Simulation summary

Within LAK, ordered AlAs0.5P0.5 in P-3m1, trigonal ((2,2) superlattice) is found to have a density of states within about 0.4 eV of the Fermi level of 0.175 states/eV per atom.

Within rMS-RPBEl, LaScPd2InGa in P2/m (1 + 1 superlattice) is found to have a density of states within about 0.4 eV of the Fermi level of 0.679 states/eV per atom.

Within HSE06 hybrid DFT, CoPdSi2 in Pmn2_1, orthorhombic ((2,2) superlattice) is found to have a density of states within about 0.4 eV of the Fermi level of 0.177 states/eV per atom.

rock-salt ZrC in Fm-3m was studied in rMS-RPBEl, where its density of states within about 0.4 eV of the Fermi level equals 0.155 states/eV per atom.

VWNi8 in Pmmm, orthorhombic ((1,1) superlattice) was studied in r2SCAN-L (remark: doubtful: the average over energy may be far from the value at the Fermi level itself, and can even change the other way), where its density of states within about 0.4 eV of the Fermi level equals 1.403 states/eV per atom.

ordered Pd2Te0.5S0.5 in P-3m1, trigonal ((2,2) superlattice) was studied in r2SCAN meta-GGA, where its density of states within about 0.4 eV of the Fermi level equals 0.514 states/eV per atom.

Within v2-sregTM, PtAuIn3 in P2/c (2 + 2 superlattice) is found to have a density of states within about 0.4 eV of the Fermi level of 0.313 states/eV per atom.

Ta3Ti3WIr5 in Cmm2, orthorhombic ((1,1) superlattice) was studied in PBEsol+SOC, where its density of states within about 0.4 eV of the Fermi level equals 0.685 states/eV per atom.

Within HSE12s, IrNi3 in Imm2, orthorhombic (remark: doubtful: the cells may be in different spin or electronic states, so their differences needn't come from the stated change) is found to have a density of states within about 0.4 eV of the Fermi level of 0.341 states/eV per atom, a spin polarisation near the Fermi level of -37.42 % and a largest spin moment on one atom of 1.386 μB.

Zr2Mn2Co2SnPb in P-4m2, tetragonal ((1,1) superlattice) was studied in PBEsol+SOC (remark: not the ground state), where its density of states within about 0.4 eV of the Fermi level equals 1.132 states/eV per atom, its largest spin moment on one atom equals 2.965 μB and its largest orbital moment on one atom, in size equals 0.083 μB.

NiIrGe2 in Pmc21 (1 + 1 superlattice) was studied in MVS, where its density of states within about 0.4 eV of the Fermi level equals 0.277 states/eV per atom.

ordered Hf2CTe0.5Se0.5 in R3m, rhombohedral ((1,1) superlattice) was studied in r2SCAN meta-GGA, where its density of states within about 0.4 eV of the Fermi level equals 0.166 states/eV per atom.